First-principles data

According to r²SCAN, TaCu7P4 in P-43m has a magnetic moment of 0.00 μB/atom.
According to r²SCAN, the Na2Yb9Sn3O4 (010) surface in Cmmm has a r2SCAN-calculated energy of nondissociative adsorption of NH3 of -0.90 eV.
At the r²SCAN level, Zn10Sn3O13 in P-3m1 shows a ρ of 5.24 g cm⁻³, a decomposition energy ΔE_d (compound minus competing phases) of 44 meV atom⁻¹ and a cohesive energy E_c of 3.90 eV per atom.
At the r²SCAN+U level, Li3Co2Fe3O8 in Im-3m shows a bulk modulus B_0 of 147 GPa.
At the the study of doping limits (r²SCAN, against HSE06's band edges) level, ZnSn3O7 in P2/m shows a p-type pinning energy relative to the VBM of 1.52 eV and an n-type dopability limit below the conduction-band minimum (CBM) of -0.57 eV.
At the r²SCAN level, CoOsGe2 in P21 shows a shear modulus of 85 GPa and a Young's modulus E of 222 GPa.
At the r²SCAN level, the HfTi2O3 (10-10) surface in P-62m shows a surface energy γ of 1.83 J/m².
According to r²SCAN, NaAu in P213 has a heat of formation of -0.24 eV per atom.
At the r²SCAN level, the PtCu2Be9 (101) surface in P-4m2 shows a surface energy γ of 2.29 J/m².
According to r²SCAN, KSr2Ir6Si2As4 in I4/mmm has a heat of formation of -0.70 eV per atom.
At the r²SCANh level, LaIrO3 in Pnma shows a calculated lowest direct bandgap of 2.00 eV, a ρ of 9.96 g cm⁻³ and a decomposition energy ΔE_d (compound minus competing phases) of 36 meV atom⁻¹.
According to r²SCAN, Ta7N9 in P321 has a heat of formation of -1.09 eV per atom.